DFT results

[DFT (r2SCAN)] D019 WCo3 (space group P63/mmc), +3% biaxial strain in the (10-10) plane, other dimensions held (remark: without LO-TO splitting): ω_max(Γ) = 284 1/cm
[PET-OMat-S (machine-learned potential)] tetragonal NbCo2Si2 (space group I4/mmm) (remark: without LO-TO splitting): ω_max(Γ) = 529 1/cm
[r2SCAN+D3(BJ)] tetragonal CuNa4RbO2Se (space group P4/mmm) (remark: without LO-TO splitting): ω_max(Γ) = 672 1/cm
[DFT (r2SCAN)] TaIrNi (space group Imm2) (remark: without LO-TO splitting): ω_max(Γ) = 216 1/cm
[DFT (r2SCAN)] trigonal RbCs2Br3 (space group P-3m1) (remark: without LO-TO splitting): ω_max(Γ) = 102 1/cm
[DFT (PBEsol)] Ti2NbN3 (space group Immm) (remark: without LO-TO splitting): ω_max(Γ) = 578 1/cm
[GFN1-xTB (tight binding)] trigonal NbTi5N6 (space group P-3m1) (remark: without LO-TO splitting): ω_max(Γ) = 468 1/cm
[DFT (PBEsol)] TaNbCo6Al4 (space group I4/mmm), -2.25% biaxial strain in the (001) plane, other dimensions held (remark: without LO-TO splitting): ω_max(Γ) = 443 1/cm
[hybrid DFT (HSE06)] monoclinic Nb4Hf (space group C2/m) (remark: without LO-TO splitting): ω_max(Γ) = 180 1/cm
[DFT (r2SCAN)] L12 GaFe3, [001]–[110] shear strain: +3% (remark: without LO-TO splitting): ω_max(Γ) = 311 1/cm
[DFT (PBEsol)] rhombohedral SbCoF6 (space group R-3) (remark: without LO-TO splitting): ω_max(Γ) = 459 1/cm
[DFT-LDA] hexagonal Cu2Pt3Ba (space group P6/mmm) (remark: without LO-TO splitting): ω_max(Γ) = 261 1/cm